{"formula": "Ti4N", "sg": "Pm-3m", "xc": "HSE06", "Poisson's ratio (Hill)": 0.272}
{"formula": "Ti3TaCu2", "sg": "P4/mmm", "xc": "HSE06", "Poisson's ratio (Hill)": 0.360, "polycrystalline longitudinal elastic wave velocity vl [km/s]": 5.010, "polycrystalline transverse sound velocity [km/s]": 2.342, "Debye characteristic temperature from elastic data [K]": 314.1}
{"formula": "Mn2Co3PtNi2", "sg": "Cmmm", "xc": "PBEsol", "Poisson's ratio (Hill)": 0.263, "polycrystalline longitudinal elastic wave velocity vl [km/s]": 5.784, "polycrystalline transverse sound velocity [km/s]": 3.280, "Debye characteristic temperature from elastic data [K]": 485.8}
{"formula": "pyrochlore-type Sc2Si2O7", "xc": "PBEsol", "Poisson's ratio (Hill)": 0.242, "polycrystalline longitudinal elastic wave velocity vl [km/s]": 10.48, "polycrystalline transverse sound velocity [km/s]": 6.117, "Debye characteristic temperature from elastic data [K]": 966.9}
{"formula": "K2LiRhH6", "sg": "Fm-3m", "xc": "PBEsol", "Poisson's ratio (Hill)": 0.257, "polycrystalline longitudinal elastic wave velocity vl [km/s]": 4.660, "polycrystalline transverse sound velocity [km/s]": 2.666, "Debye characteristic temperature from elastic data [K]": 389.4}
{"formula": "SrMgRh4", "sg": "F-43m", "xc": "PBEsol", "Poisson's ratio (Hill)": 0.376}
{"formula": "GdYSc2O6", "sg": "Pmn21", "xc": "r2SCAN", "Poisson's ratio (Hill)": 0.286, "polycrystalline longitudinal elastic wave velocity vl [km/s]": 7.152, "polycrystalline transverse sound velocity [km/s]": 3.918, "Debye characteristic temperature from elastic data [K]": 562.2}
{"formula": "FeCo4Ir7", "sg": "P2/m", "xc": "r2SCAN", "Poisson's ratio (Hill)": 0.294, "polycrystalline longitudinal elastic wave velocity vl [km/s]": 5.113, "polycrystalline transverse sound velocity [km/s]": 2.761, "Debye characteristic temperature from elastic data [K]": 389.9}